DFT results

Calculations on a Ti atom (bonded to 12 C) of gaseous bis(cyclopentadienyl)dimethyltitanium (TiCp2Me2) (isolated molecule) with r2SCAN+rVV10 yield a shortest Ti-C bond distance of 2.16 Å and a longest Ti–C bond of 2.43 Å.